The reaction O-Ti(C5Me5)(OMe)2* + O3 → O-Ti(OMe)2(C5Me5O3)* (oxidant's insertion; following O-H* + Ti(C5Me5)(OMe)3 → O-Ti(C5Me5)(OMe)2* + MeOH; the grafted Ti is bonded to one O of the surface) on α-cristobalite SiO2(101) with 4.9 single silanols per nm² (1.63 nm² cell) was studied in r2SCAN+rVV10, where its R_C–O (product, shorter of two bonds formed) equals 1.46 Å and its d(C–O) in the product (longer of the two new bonds) equals 1.46 Å. The reaction Ge-H* + GaMe3 → Ge-GaMe2* + CH4 (ligand exchange on a hydrogen-ended surface) on H-saturated Ge(100)-(2×1) dimer surface, one H per dimer atom (surface cell area 1.28 nm²) was studied in ωB97M-V//r2SCAN+rVV10 with a CCSD(T) cluster correction (remark: not checked against measurements), where its activation barrier relative to the adsorbed state equals 1.14 eV, its ΔE‡ measured from the infinitely separated reactants equals 0.56 eV, its energy barrier of the reverse surface reaction, from adsorbed products equals 1.86 eV and its overall activation energy, largest rise from any state to a later one, with desorption included equals 1.14 eV. A Ga atom (bonded to 4 O at 1.84 to 1.92 Å) in amorphous indium gallium oxide with an atomic In:Ga ratio of 1:5 (melt-quench model no. 5, without defects) was studied in HSE06 on r2SCAN geometries (remark: such values missed their lab check; a learned potential made the glass), where its ⁷¹Ga C_Q equals 21.0 MHz. Si- and Sn-codoped o-HfO₂ (Pca2₁), Si at 3.12% and Sn at 3.12% of the cation sublattice (zero external stress, one special quasi-random Hf₃₀SiSnO₆₄ cell, domain-wall-free switching with interchange of the spacer and polar layers) was studied in r2SCAN+rVV10 (remark: this method missed its lab check; another path to the same state is lower; real films switch at far lower fields), where its forward intrinsic coercive field (maximum-slope estimate from the switching path) equals 11.8 MV/cm and its Ec,int from the path's maximum slope, backward direction equals 10.8 MV/cm. W at an interstitial site (Wᵢ) in ZB gallium arsenide (charge +3, spin 3/2, about Td symmetry, nucleus: Ga with 4 As at 2.37 to 2.53 Å and 1 W at 2.69 Å, 2.69 Å from the atom with the most spin, mean of 4 alike) was studied in HSE06 (remark: the isotropic part lacks core polarization), where its Fermi contact term for ⁶⁹Ga equals -44.9 MHz and its b(⁶⁹Ga) (axial hf term, A∥ = a + 2b) equals -0.26 MHz. the decomposition of surface-bound IrH(PF₃)₄ to surface-bound Ir(PF₃)₄ and H on Ir(111) with 3.7 coadsorbed N atoms per nm² (1.61 nm² surface supercell) was studied in harmonic transition-state theory on rev-vdW-DF2 (remark: this method missed its lab check on clean surfaces' barriers; the barrier may be too low, as DFT didn't follow the whole path; any barrier to entering the layer is left out), where its log10 of the reactive sticking coefficient at 300 °C, neglecting site blocking by the layer equals -4.4. Within r2SCAN, Fᵢ migration in tetragonal WSi₂ (tungsten disilicide) (space group I4/mmm) (at the highest-energy saddle point for 3D diffusion, F coordinated by 2 Si and 2 W) is found to have a shortest fluorine-silicon distance of 1.91 Å, a shortest fluorine-tungsten distance of 2.09 Å, a distance from F to the nearest ideal Si lattice site of 1.52 Å and a jump length of F of 1.82 Å. Within r2SCAN on PBEsol geometries, a random distribution of vanadium vacancies in cubic V₃Si (trivanadium silicide) (space group Pm3̄n) (6.2 per 100 lattice sites, i.e. 8% of the V sublattice, ferromagnetic initialization) (remark: this functional tends to overestimate metals' moments) is found to have a Fermi-level DOS per atom of 0.98 states/(eV atom). Within RPBE//rev-vdW-DF2, the reaction AlH(Me-amd)* → Al(Me-amd)* + H* on Al/Cu-terminated η2-CuAl(001) (axes b < c < a) (Me-amd: N,N'-dimethylacetamidinate) (remark: the barrier may be too low, as DFT didn't follow the whole path) is found to have an Ea from the adsorbed reactant of 1.13 eV. CH2CHCHCH2 adsorbed on Rh(211) precovered with 5.6 O per nm² (1.07 nm² cell) was studied in optB88-vdW//rev-vdW-DF2 (remark: the same calculation in rev-vdW-DF2 missed its lab check on clean surfaces; the layer rearranges into a higher form than its reference, and a lower one may exist; the search may have missed a lower arrangement of the layer), where its surface binding energy of the adsorbate, Eb (negative if bound) equals -2.20 eV and its E_ads − E_ads(clean surface), positive if weaker equals 0.58 eV. Within LAK on r2SCAN geometries, an H atom (neighbours Zn at 1.68 Å (which has 3 O), In at 2.13 Å (5 O); nearest O at 2.69 and 3.08 Å) at an O vacancy holding one H (charge 0; as H on metal; the missing O was bonded to 2 In and 1 Zn; nearest metals In at 2.1 Å, Zn at 2.2 Å, In at 2.4 Å, Ga at 3.1 Å and Ga at 3.8 Å) in low-density amorphous InGaZnO₄ (4.75 g/cm³) (remark: not checked against measurements; a learned potential made the glass; it may ionize in a larger cell; this form is never the stable one in HSE06) is found to have a Fermi contact term of the ¹H hyperfine interaction of 62.3 MHz, a principal hyperfine parameter Aii of ¹H (smallest in magnitude) of 57.4 MHz, a second-strongest principal hyperfine coupling to the hydrogen-1 nucleus of 58.3 MHz and a largest-magnitude principal value of the ¹H hyperfine tensor of 71.3 MHz. Within r2SCAN+rVV10, a zero-bias junction of FE Hf₀.₅Zr₀.₅O₂(001) (Pca2_1) with Zr-terminated ZrB₂(0001) on both sides (8 cation planes thick, ordered alloy, AlB2-type ZrB2 strained to fit the film, abrupt single-domain model, polarization counted from cubic fluorite, polarized from bottom to top, with one O moved from the film's outermost layer into the electrode at the top interface, one per 79 Å², neutral cell, planes counted from the interface that the polarization points away from) (remark: not checked against measurements; the moved atom left the layer that it was put in; the film became distorted at an interface) is found to have a shift of the local bands in cation layer 7 caused by the defect, measured from the Fermi energy of 0.27 eV and a shift of the local bands in cation layer 8 caused by the defect, measured from the Fermi energy of 0.15 eV. Within HSE06, Ru on Al's site in alpha-Al2O3 (space group R-3c) (charge -2, spin 1/2, about C1 symmetry, nucleus: O with 4 Al at 1.79 to 2.09 Å, 4.31 Å from the atom with the most spin) (remark: this charge is never the stable one) is found to have an atomic p spin population ρp (PAW sphere) of 0.001 electrons. Within PBEsol ΔSCF on r2SCAN+rVV10 geometries, a surface Co atom (bonded to 9 Co, and to C and O of the adsorbate; level with the adsorbate-free surface's top heavy atom) beside intact adsorbed CF3COOH on adsorbate-free Co (0001) facet (surface concentration Γ = 1.19 nm⁻²) (remark: its lab check passed, but had no case like this; its calibration, in a metal, may not carry over; about the mean of a spin-split line) is found to have a Co 2p3/2 binding energy (referenced to the Fermi level, calibrated to one measured line) of 778.34 eV. The silicon recoil atom in Si₃N₄ (silicon nitride) (β-Si₃N₄ type, site 4-fold coordinated by N, 182-atom simulation cell at 0 K, initial velocity tilted ≈3° from [0001] and 31° from head-on with a bonded atom, Si lying 2.9 Å along the initial line of flight and 0.1 Å off it) was studied in r2SCAN molecular dynamics, where its maximum PKA displacement at a recoil energy of 11.9 eV equals 1.07 Å, its maximum PKA displacement at a recoil energy of 17.2 eV equals 1.54 Å, its maximum PKA displacement at a recoil energy of 20.6 eV equals 1.75 Å, its maximum PKA displacement at a recoil energy of 24.8 eV equals 1.97 Å, its maximum PKA displacement at a recoil energy of 29.7 eV equals 2.12 Å and its maximum PKA displacement at a recoil energy of 35.7 eV equals 2.21 Å. a Si vacancy with added 2 H near the interface of Si₃N₄ on Si(001) (1.2 angstroms inside the silicon from interface 1) was studied in HSE06 (remark: one site in one model), where its total spin magnetic moment (q = 0) equals 0.00 μ_B. Within transition-state theory on HSE06-D3(BJ)//r2SCAN+rVV10, the etch step CH3F(g) → CH3 (on 1 O) + F (on 2 Sr), with the surface's Ti-O parted (CH3F breaking its C-F bond) on SrTiO₃(001) (tetragonal phase, SrO termination, no adsorbates) (surface unit cell of 1.21 nm²) (remark: not checked against measurements) is found to have a common logarithm of the reaction frequency per free site in s⁻¹ at 25 °C, gas supplied at 1 Torr of -27.1, a common logarithm of the reaction frequency per free site in s⁻¹ at 250 °C, gas supplied at 1 Torr of -14.5, a common logarithm of the reaction frequency per free site in s⁻¹ at 600 °C, gas supplied at 1 Torr of -7.5, a base-10 logarithm of the forward rate constant in s⁻¹ at 25 °C, with the adsorbed state as the initial state of -23.9, a base-10 logarithm of the forward rate constant in s⁻¹ at 250 °C, with the adsorbed state as the initial state of -8.4 and a base-10 logarithm of the forward rate constant in s⁻¹ at 600 °C, with the adsorbed state as the initial state of -0.1. Within HSE06, a vacancy of O in rhombohedral LaAlO3 (space group R-3c) (net spin 0 μB at charge +2 and 1 μB at charge +1) (remark: such values missed their lab check) is found to have a lattice relaxation energy in charge state +2, starting from the relaxed structure of charge state +1 of 1.20 eV, a Huang–Rhys factor in charge state +2, starting from the geometry of charge state +1 of 35, a ħω_eff, charge state q = +2, along the +2/+1 configuration coordinate of 28 meV, a lattice relaxation energy in charge state +1, starting from the relaxed structure of charge state +2 of 1.24 eV, a Huang–Rhys factor in charge state +1, starting from the geometry of charge state +2 of 35 and a ħω_eff, charge state q = +1, along the +2/+1 configuration coordinate of 29 meV. the rupture of the Si–N linkage upon OH⁻ attack on Si(OH)₃–NH₂ (a molecular model of silicon nitride) in aqueous media (associative pathway, 2 additional explicit waters, etchant concentration 1 mol/L) was studied in DLPNO-CCSD(T)/CBS//B3LYP-D4 plus ωB97M-V/SMD solvation (remark: this method missed its lab check), where its free energy of adduct intermediate IM3 with respect to the isolated reactants at 25 °C equals -8.3 kJ/mol, its relative Gibbs energy of TS4 (Si-N bond breaking, 25 °C, separated reactants set to zero) equals -5.9 kJ/mol and its Gibbs free energy change from the separated reactants to the product complex at 25 °C equals -64.5 kJ/mol. SiIOCH₃ adsorbed at the Si-terminated ZrSi₂(021) surface, indexed with c < a < b was studied in optB88-vdW//rev-vdW-DF2 (remark: the same calculation in rev-vdW-DF2 missed its lab check), where its formation energy referenced to gas-phase CH₄, H₂O, SiH₄, HI and H₂ equals -1.55 eV. Within rev-vdW-DF2, gaseous Hg(SiMe3)2 (from the crystal with space group Ccce, 4 formula units per primitive cell) is found to have a magnitude of the molecular dipole of 0.00 D, a lowest harmonic vibrational frequency of 5 cm^-1 and a ⟨Hg–Si⟩ of 2.533 Å. Within HSE06, a substitutional Ta impurity at the Si site (Ta(Si)) in hafnon (hafnium silicate) (remark: this method missed its lab check on levels) is found to have an emission bandwidth at room temperature for hole capture by a center of charge 0 of 0.74 eV. a 2-atom Zn cluster on bare Si(100), with buckled dimers (p(2×2)) (lowest flat-lying form) was studied in r2SCAN+rVV10, where its shortest Zn-Zn bond length in the cluster equals 2.41 Å, its d_min(Si_surf) equals 2.43 Å, its qB(cluster) equals 0.44 e, its total Hirshfeld spin moment of the cluster equals 0.0 μ_B and its metal–support adhesion energy of the whole cluster, with the free cluster held in its adsorbed shape (positive if bound) equals 3.53 eV. Within PBEsol ΔSCF on r2SCAN+rVV10 geometries, a Si atom (bonded to 2 Cl, and to 4 W of the surface) of intact adsorbed SiH2Cl2 on adsorbate-free W (110) facet (surface concentration Γ = 0.88 nm⁻²) (remark: its lab check passed, but had no case like this; at best metastable, as a reacted form is lower) is found to have a Si 2p3/2 binding energy (referenced to the Fermi level, calibrated to one measured line) of 101.06 eV.